First-principles data

CdInO(AsO4) (C2/c) by r2SCAN meta-GGA => m_e* 0.30 mₑ
NaBiWO₄(SO₄) (I4̄) by r2SCAN meta-GGA => m_e* 1.60 mₑ
MnSe₅ (P2/m) by r²SCAN+rVV10 => m_e* 0.58 mₑ
C₂₃H₂₇BrO₄ (P1) by r²SCAN+rVV10 => m_e* 8.50 mₑ
BaV2O5(SeO3) (Pnma) by r2SCAN meta-GGA => m_e* 2.60 mₑ
KCuMnCl6 (C2) by r²SCAN+U+rVV10 => m_e* 6.60 mₑ
RbHg2UCl6 (P-3m1) by r²SCAN+rVV10 => m_e* 23.00 mₑ
FeBO₃ (iron borate) (P2₁/c) by r²SCAN+U => m_e* 37.00 mₑ
Tl₃UF₈ (I4/mmm) by r²SCAN+U => m_e* 38.00 mₑ
CsRbSiSeS₂ (C2/m) by r²SCAN+rVV10 => m_e* 1.20 mₑ
C₂₈H₂₂Cl₂CuN₆O₂S₂ (P1̄) by r²SCAN+rVV10 => m_e* 15.00 mₑ
Ni₅GeO₄(BO₃)₂ (Pmc2₁) by r²SCAN+U => m_e* 0.54 mₑ